The neutral point defect As_Fe (9-fold site) in tetragonal Fe2As (supercell of 24 atoms) was studied in DFT (PBE), where its N(E) within ~0.4 eV of EF equals 0.954 states/eV per atom, its spin polarization around the Fermi energy equals -42.73 %, its total spin magnetic moment of the cell equals 22.28 Bohr magnetons and its highest spin magnetic moment among all atomic sites equals 2.545 Bohr magnetons. rhombohedral ordered Ga0.6Al0.4As0.6Sb0.4 (R3m) was studied in PET-OMat-S (machine-learned potential) (remark: without LO-TO splitting), where its highest Γ-point phonon frequency equals 351 cm⁻¹.